Formula	Case	Functional	Remark	Energy to form charge state 0 from the neutral as-built site [eV]
a regular O atom (as a self-trapping site) near the interface of SiO2 on the polar faces of 4H-SiC (model 3)	1.1 Å into the amorphous SiO2 from interface 1, the Si face, (0001), of 4H-SiC against SiO2, at a site bonded to 2 Si, Fermi level at the VBM of 4H-SiC	HSE06	one site in one model; not checked against measurements	0.00
regular Si atom (as a self-trapping site) near the interface of SiO2 on Si(001)	4.0 Å into the amorphous SiO2 from interface 2, at a site bonded to 4 O, Fermi level at the VBM of Si	HISS	one site in one model; not checked against measurements	0.00